DFT results

- BaNdO₆SbSr [No. 216]: r2SCAN mass density 6.24 g/cm3, formation energy ΔEcp relative to the most competing phases 48 meV/atom
- BaCa2MgSi2O8 [P-3]: r2SCAN mass density 4.08 g/cm3, formation energy ΔEcp relative to the most competing phases -8 meV/atom, cohesive energy 6.12 eV per atom
- ScRh36Sn23 [R3]: r2SCAN mass density 10.09 g/cm3, formation energy ΔEcp relative to the most competing phases 88 meV/atom, cohesive energy 4.94 eV per atom, DOS at EF 0.30 per eV per atom
- Sc24CrSe23S24 [P1]: r2SCAN mass density 4.04 g/cm3, formation energy ΔEcp relative to the most competing phases 102 meV/atom, cohesive energy 4.88 eV per atom, DOS at EF 0.00 per eV per atom
- As₂Ba₂Ca [No. 14]: r2SCAN+rVV10 mass density 4.39 g/cm3, formation energy ΔEcp relative to the most competing phases 4 meV/atom, cohesive energy 3.94 eV per atom
- Al₇InLa₇LuO₂₄ [No. 1]: r2SCAN mass density 6.79 g/cm3, formation energy ΔEcp relative to the most competing phases 52 meV/atom, cohesive energy 6.66 eV per atom
- La₂SrTe₄ [No. 122]: r2SCAN mass density 6.17 g/cm3, formation energy ΔEcp relative to the most competing phases 11 meV/atom, cohesive energy 4.59 eV per atom
- tantalum tetratelluride (TaTe₄) [No. 130]: r2SCAN+rVV10 mass density 7.76 g/cm3, formation energy ΔEcp relative to the most competing phases -21 meV/atom, cohesive energy 3.97 eV per atom, DOS at EF 0.15 per eV per atom
- Lu₂MgTe₄ [No. 227]: r2SCAN+rVV10 mass density 6.30 g/cm3, formation energy ΔEcp relative to the most competing phases 4 meV/atom, cohesive energy 4.40 eV per atom
- Ag₈Al₇O₁₆Y [No. 164]: r2SCANh mass density 6.25 g/cm3, formation energy ΔEcp relative to the most competing phases 78 meV/atom
- Mg(ClO₄)₂·2H₂O [No. 12]: r2SCAN+rVV10 mass density 2.37 g/cm3, formation energy ΔEcp relative to the most competing phases 48 meV/atom, cohesive energy 3.27 eV per atom
- Ba₄O₃ [No. 166]: r2SCAN+rVV10 mass density 5.49 g/cm3, formation energy ΔEcp relative to the most competing phases 45 meV/atom, cohesive energy 4.86 eV per atom, DOS at EF 0.40 per eV per atom
- Ge₃Ti₂Zr₃ [No. 193]: r2SCAN mass density 6.72 g/cm3, formation energy ΔEcp relative to the most competing phases -10 meV/atom, cohesive energy 5.63 eV per atom, DOS at EF 0.46 per eV per atom
- half-Heusler BiGdNi: PBEsol mass density 10.63 g/cm3, formation energy ΔEcp relative to the most competing phases -61 meV/atom
- PPt₁₁S₂₄ [No. 148]: rev-vdW-DF2 mass density 7.43 g/cm3, formation energy ΔEcp relative to the most competing phases 9 meV/atom, DOS at EF 0.31 per eV per atom
- Ag₂SiTe₄Zn [No. 82]: r2SCAN+rVV10 mass density 5.78 g/cm3, formation energy ΔEcp relative to the most competing phases 0 meV/atom, cohesive energy 3.03 eV per atom
- SrCa(O2)2 [C2]: r2SCAN mass density 3.83 g/cm3, formation energy ΔEcp relative to the most competing phases 18 meV/atom, cohesive energy 4.65 eV per atom
- CuNb₄Se₆Te₂ [No. 186]: r2SCAN mass density 6.21 g/cm3, formation energy ΔEcp relative to the most competing phases 27 meV/atom, cohesive energy 4.62 eV per atom, DOS at EF 0.18 per eV per atom
- CaPdCu [Imma]: r2SCAN mass density 6.58 g/cm3, formation energy ΔEcp relative to the most competing phases -3 meV/atom, cohesive energy 3.85 eV per atom, DOS at EF 0.29 per eV per atom
- As₂Sn₂Te₅ [No. 164]: r2SCAN+rVV10 mass density 6.39 g/cm3, formation energy ΔEcp relative to the most competing phases 31 meV/atom, cohesive energy 2.92 eV per atom
- B₆Ba₂MnO₁₂ [No. 148]: r2SCAN mass density 3.95 g/cm3, formation energy ΔEcp relative to the most competing phases 0 meV/atom, cohesive energy 6.50 eV per atom
- Cu₃Ga₂Sr [No. 63]: r2SCAN mass density 6.60 g/cm3, formation energy ΔEcp relative to the most competing phases 42 meV/atom, cohesive energy 3.45 eV per atom, DOS at EF 0.42 per eV per atom
- LiNb₂Te₄ [No. 156]: r2SCAN mass density 6.17 g/cm3, formation energy ΔEcp relative to the most competing phases 63 meV/atom, cohesive energy 3.99 eV per atom, DOS at EF 0.56 per eV per atom
- Mg2VO4 [I41/amd]: r2SCAN+U mass density 3.76 g/cm3, formation energy ΔEcp relative to the most competing phases 43 meV/atom; vs lab value: Mg2VO4 (spinel, Fd-3m): density 3.66 g/cm³ (X-ray density)